DFT results

formula  space group  case  functional  result  expt.
RhHg4  Im-3m  -  linear response in PBEsol  λe-ph 0.67  -
La2AgSBr5  Pm  temperature: 300  DFT (r2SCAN)  r2SCAN-BTE phonon thermal conductivity at 300 K, maximised over all directions 0.85 W m-1 K-1; isotropic average of the lattice thermal conductivity tensor at 300 K without isotopic disorder (phonon Boltzmann equation, r2SCAN meta-GGA) 0.70 W m-1 K-1; r2SCAN BTE 4ph share of heat-carrying phonon scattering at T = 300 K 19 %; phonon mean free path at 50% cumulative lattice thermal conductivity at 300 K (BTE, r2SCAN) 7.1 nm  -
HgGa2Te4  Pc  -  the Wannier-Mott model (on r²SCAN's masses and permittivity)  exciton Bohr radius (Wannier-Mott model) 51.8 Å; excitonic binding energy EB from the Mott–Wannier model 0.015 eV  -
LiZnO  R-3m  -  hybrid DFT (HSE06)  calculated band gap 1.33 eV  -
Rb2(N3)Br  I4/mmm  -  DFT (r2SCAN)  r2SCAN high-frequency relative permittivity 2.55  -
ZnIn2Se4  P21/m  -  HSE06+D3  formation energy per atom -0.69 eV atom⁻¹  -
Sr8Al12O21Te2  Cm  -  hybrid DFT (HSE06)  calculated band gap 3.56 eV  -
Pb4CdTe5  I4/m  temperature: 600  PET-OMat, anharmonic (SCPH), on a structure that the potential relaxed and DFT didn't  minimum static SCPH frequency in the supercell at 600 K with a machine-learning interatomic potential -24 cm^-1; static frequency of the softest cell-doubling mode at 600 K (SCPH, machine-learned potential) -24 cm^-1; static-limit frequency of the softest q = 0 optical phonon at 600 K from SCPH with a machine-learned force field -24 cm^-1; static SCPH frequency of the lowest zone-center optical mode (when polar) at 600 K using an MLIP -24 cm^-1; anharmonicity metric σA (MLFF-based SCPH, T = 600 K) 0.59; equilibrium volume at 600 K (SCPH, MLIP) 35.53 Å³ per atom  -
LiSbS2  Cc  -  hybrid DFT (HSE06)  formation energy per atom -0.70 eV atom⁻¹  -
MgCd2MoO6  R3  -  DFT (r2SCAN)  density 6.32 g/cm3; energy relative to competing phases 57 meV/atom; cohesive energy (E_coh) 4.60 eV atom⁻¹  -
YCuCl4  I4_1/a  -  hybrid DFT (HSE06)  calculated band gap 3.91 eV  -
Hf3TiSn2B4  P3m1  -  DFT-PBEsol  formation energy per atom -0.83 eV atom⁻¹  -
SrPdGa3  Cmcm  -  DFT (r2SCAN)  electrical resistivity due to phonon scattering at 300 K in the direction of highest conductivity, calculated with r²SCAN 18.98 μΩ·cm  -
RaBaTi2O6  R3m  -  hybrid DFT (HSE06)  calculated Eg^dir 4.19 eV  -
Ca2HgGa  Fm-3m  -  DFT (r2SCAN)  formation energy per atom -0.54 eV atom⁻¹  -
NaPF6  P6_322  -  r²SCAN+rVV10  density 2.32 g/cm3; energy relative to competing phases 30 meV/atom; cohesive energy (E_coh) 4.21 eV atom⁻¹  NaPF6 (cubic, Fm-3m): density 2.505 g/cm³